r²SCAN predicts that YRhPd4 (space group #65) has an interband imaginary permittivity ε″ at 3 eV of 11 and an interband imaginary permittivity ε″ at 5 eV of 7.0. r²SCAN gives CaAuSb (space group #194) a g(EF) of 0.035 per eV per atom. r²SCAN predicts that Ag4Zn3Al (space group #123) has a ħω_p of 8.05 eV, a vF,rms of 13.4 ×10⁵ m/s, a bulk resistivity × electron mean free path of 10.4 ×10⁻¹⁶ Ω m², a smallest principal plasma frequency of 7.70 eV, a largest principal plasma frequency of 8.22 eV and a ρλ product along the best axis of 9.92 ×10⁻¹⁶ Ω m². r²SCAN+rVV10 gives C16H11ClN2O4 (space group #2) a theoretical direct gap Eg^dir of 2.36 eV. r²SCAN gives CaAg2TiF8 (space group #10) an E_above_hull of 81 meV atom⁻¹, an energy of cohesion of 4.56 eV per atom and a density of 4.17 g/cm³. r²SCAN+rVV10 shifted to the HSE06 gap gives CsAlP2Se2S5 (space group C2) a refractive index in the long-wavelength limit of 2.26, an ε_inf of 5.12, a refractive index at a wavelength of 589 nm of 2.38, a long-wavelength birefringence of 0.162, a birefringence at 589 nm of 0.216 and an Abbe number Vd of 13. r²SCAN+rVV10 gives Mn3Te8 (space group #148) an atomic volume of 28.3 Å^3/atom. r²SCAN predicts that SrRuO3 (space group #186) has a mean atoms-in-molecules (AIM) basin volume for Sr of 17.6 Å^3, a mean atoms-in-molecules (AIM) basin volume for Ru of 10.6 Å^3 and a mean atoms-in-molecules (AIM) basin volume for O of 13.4 Å^3. r²SCAN predicts that Sr3Mg7Zn4 (space group #12) has a Fermi-level DOS projected onto Sr 4d orbitals (per eV per Sr atom) of 1.04 and a Fermi-level DOS projected onto Zn 3d orbitals (per eV per Zn atom) of 0.005. r²SCAN predicts that CaSc2Pd9 (space group #123) has a Sc 3d PDOS per atom integrated over occupied states of 1.7, a DOS-weighted average of E − EF over occupied Sc 3d states of -2.63 eV, a Pd 4d PDOS per atom integrated over occupied states of 9.4 and a DOS-weighted average of E − EF over occupied Pd 4d states of -2.57 eV. r²SCAN predicts that LaY2GaN (space group P4/mmm) has an atomic volume of 23.0 Å^3/atom. r²SCAN predicts that FeCo4Ga (space group #12) has a magnetisation μ0M of 1.67 T and a spin polarization at the Fermi level of -57 %.